Computed values

According to PBEsol on HSE06 geometries, interstitial N next to interstitial N in 4H-SiC in P63mc (4H polytype, charge +1, spin 1/2, about C1 symmetry, nucleus: N with 1 C at 1.39 Å and 2 Si at 1.67 to 1.73 Å, part of the defect, 2.14 Å from the atom with the most spin) (remark: this charge is never the stable one) has a ¹⁴N Fermi contact hyperfine constant of 2.90 MHz, a ¹⁴N anisotropic hyperfine constant b (A∥ = a + 2b) of 7.93 MHz, a ¹⁴N quadrupole coupling constant e²qQ/h of 2.13 MHz and a Voronoi spin population of the atom of 0.148 electrons.
At the transition-state theory on rev-vdW-DF2//r²SCAN+rVV10 level, the reaction HfCp(NMe2)3 → C11H22HfN3* + H* (by C-H scission; HfCp(NMe2)3 = (cyclopentadienyl)tris(dimethylamido)hafnium) at a full inhibitor layer of CF3COOH (bound by CF3COOH → C2O2F3* + ½ H2; 6.1 per nm²), less one molecule per cell, on clean copper (111) surface (1.48 nm² supercell, gas pressure 10 Pa) (remark: not checked against measurements; a product has no bond to the surface, and might desorb; an unconfirmed saddle; the inhibitors move aside, over an unknown barrier; with estimated vibrations) shows a log10 k$_r$ (reverse reaction, k$_r$ in s⁻¹) at 250 °C of -2.2.
According to CCSD(T)-corrected RPA+rSE//r²SCAN+rVV10, CO adsorbed on α-quartz SiO2(0001) with 9.7 geminal silanols per nm² (coverage 0.70 per nm², intact) (remark: this method missed its lab check) has an adsorption energy, defined as E(adsorbate/surface) − E(surface) − E(free adsorbate) of -0.13 eV.
At the HSE06-D3(BJ)//r²SCAN+rVV10 level, the reaction N-H* + Ru(dmpd)2 → N-Ru(dmpd)* + Hdmpd (Ru(dmpd)2 = bis(2,4-dimethylpentadienyl)ruthenium) at a full inhibitor layer of acetic acid (bound by AcOH + NH2* → C2H3O2* + NH3; 4.3 per nm²), less one molecule per cell, on amorphous Si$_3$N$_4$ with surface densities of 4.3 NH$_2$ and 4.3 NH per nm² (simulation cell cross-section 1.16 nm²) (remark: not checked against measurements; a spectator ligand has slipped on or left its metal; its edge-sharing tetrahedra may be unusually reactive; one patch of a glass that a learned potential made; the slab has a lower form) shows an E$_{TS}$ − E(separated reactants) of 2.43 eV, an activation barrier relative to the adsorbed state of 3.30 eV, a transition-state destabilization by the inhibitor (positive if raised), inhibited minus uninhibited surface at their respective best sites of 2.16 eV and a reaction energy from the separated reactants to the adsorbed products of 1.35 eV.
At the r2SCAN meta-GGA level, an amorphous SiO$_2$ layer between Pt(111) electrodes (interface no. 2) (remark: one small model of the interface; the same calculation in HSE06 failed its lab check on electron barriers) shows a hole injection barrier from the electrode Fermi level into the oxide valence band of 2.67 eV.
At the B2GP-PLYP-D3(BJ)//ωB97X-D3(BJ) level, gaseous RuF2(NH2) (name: amidodifluororuthenium) (remark: not checked against measurements) shows an anion VDE of 2.16 eV.
At the ωB97X-D3(BJ) level, gaseous W(PF3)3⁻ (doublet, anion of: tris(trifluorophosphine)tungsten) shows a W–P distance (center to ligand) of 2.199 Å and a bond angle ∠(P–W–P) of 86 deg.
At the PBE0-D3(BJ) level, the gas-phase reaction AlH2(CH3CH(CH3)O) → AlH2(CH3) + CH3CHO (remark: not checked against measurements) shows a ΔH$_{rxn}$ at 298 K of 176.1 kJ mol⁻¹ and a ΔS at 298 K and 1 bar of 186 J/(mol K).
At the PBE0-D3(BJ) level, the gas-phase reaction SbMe3 + HF → SbMe2F + CH4 (remark: not checked against measurements; the barrier from the reactants' complex may be much higher) shows a ΔH^‡ at 298 K for one step, referenced to isolated reactants of 118.3 kJ mol⁻¹ and an entropy of the transition state relative to the separated reactants at 298 K and 1 bar, single step of -135 J/(mol K).
According to CCSD(T)//PBE0-D3(BJ), the gas-phase reaction GeH3(OMe) → GeH2(OMe) + H has a BDE_298 of 352.0 kJ mol⁻¹.
According to PBE0-D3(BJ), the gas-phase reaction HfF4 + H2O → HfF3(OH) + HF (remark: not checked against measurements) has a heat of reaction at 298 K (ΔH, negative if exothermic) of 39.8 kJ mol⁻¹ and a reaction entropy change at 298 K, 1 bar of 16 J/(mol K).
According to r²SCAN+rVV10, the band of the antisymmetric C-H stretch of CH3 bonded to N (the lower in wavenumber of 2 such; one mode per cell) at the reacting site after the step N-H* + Hf(NEtMe)4 → N-Hf(NEtMe)3* + HNEtMe on AlN(10-10) slab with a single H adsorbed on every top-layer N and a single NH$_2$ on every top-layer Al (supercell cross-section 0.9 nm²) (remark: not checked against measurements; noisy force constants; the product may have lower forms) has a per-cell infrared absorption intensity for light polarized normal to the surface of 15 km/mol.